{"compound": "Ni3GeS5", "space_group": "P63mc", "method": "r²SCAN+rVV10", "formation energy [eV/atom]": -0.40}